{"formula": "MgZnO2", "sg": "Pmc21", "case": "substitutional B impurity at the O site, an ordered alloy, on the 2a site with 2 Mg + 2 Zn neighbours at a mean 1.98 Å", "xc": "r²SCAN", "distance from the B atom to its nearest neighbour, O (charge +5) [Å]": 1.40, "displacement of the B atom from the lattice site (charge +5) [Å]": 2.10, "distance from the B atom to its nearest neighbour, O (charge +3) [Å]": 1.38, "displacement of the B atom from the lattice site (charge +3) [Å]": 2.59, "distance from the B atom to its nearest neighbour, O (charge +2) [Å]": 1.38, "displacement of the B atom from the lattice site (charge +2) [Å]": 2.37}